SrPtGe<sub>3</sub> in #107, +1.2% strain applied along the [001] axis by GGA-PBEsol → volume 20.3 Å³/atom
Sn<sub>4</sub>CdTe<sub>5</sub> in #87 by HSE → calculated band gap 0.00 eV
Cr3Si in Fm-3m by LDA → lowest optical phonon at the zone centre (negative if imaginary) 188.2 cm⁻¹
Ir<sub>4</sub>NiSi<sub>2</sub> in #166, under biaxial strain of +4.5% in the (0001) plane by GGA-PBEsol (remark: without LO-TO splitting) → highest zone-center phonon 404 cm-1
ZnHg3Se4 in I-42m, on the lattice of CdHg3Se4 by r²SCAN → mean distance to the nearest neighbour 2.595 Å, mean distance from the Zn site to its 4 nearest neighbours 2.515 Å
LaPtIn3 in I4mm by r²SCAN (remark: doubtful) → lattice constant a 4.542 Å, lattice constant c 12.04 Å, longest distance from In to its first shell of neighbours 3.212 Å
Sr<sub>2</sub>Cu<sub>3</sub>Ge in #166, with the lattice vectors of Sr<sub>2</sub>Pd<sub>3</sub>Ge by HISS → calculated band gap 0.00 eV
YSc2InN4 in Cmmm, +1% biaxial strain in the (001) plane, other dimensions held by r²SCAN → lowest optical phonon at the zone centre (negative if imaginary) 114.2 cm⁻¹